Simulation summary

H-passivated Si(100)-2×1 surface made up of H–Si–Si–H dimers, band of the Si-H stretch of SiH bonded to three Si (the lower in wavenumber of 2 such; 3 modes per cell) at the reacting site after the step Si-H* + Hf(MeCp)2Me(OMe) → Si-Hf(MeCp)2(OMe)* + CH4, 1.2 nm² surface cell / r2SCAN+rVV10 (remark: not checked against measurements; the product may have lower forms) / IR intensity per cell with the field normal to the surface 38 km/mol
SiO2(101) (α-cristobalite, 4.9 single silanols/nm²), band of the bend of OH bonded to Si (mixed with the Si-O stretch of OH bonded to Si; motion of the slab's own bonds; the lower in wavenumber of 2 such; one mode per cell) at the reacting site after the step O-H* + Hf(MeCp)2Me(OMe) → O-Hf(MeCp)Me(OMe)* + MeCpH, 1.6 nm² surface cell / PBEsol (remark: not checked against measurements; the product may have lower forms) / IR intensity per cell with the field normal to the surface 1.7 km/mol